First-principles data

| compound | symmetry | method | remark | total magnetic moment per atom [Bohr magnetons per atom] |
|---|---|---|---|---|
| Na<sub>5</sub>Li(O<sub>2</sub>)<sub>3</sub> | No. 189 | r²SCAN | - | 0.00 |
| D024 ZrPd3 | P63/mmc | GGA-PBE | - | 0.00 |
| Li<sub>3</sub>Bi | No. 194 | GGA-PBE | - | 0.00 |
| GdHg<sub>2</sub> | No. 191 | r²SCAN+rVV10 | the magnetic order is undecided | 2.52 |